crystal	space group	theory	electron band mass [m₀]
Mg2Cd2ZnTe5	R3m	DFT (r2SCAN)	0.14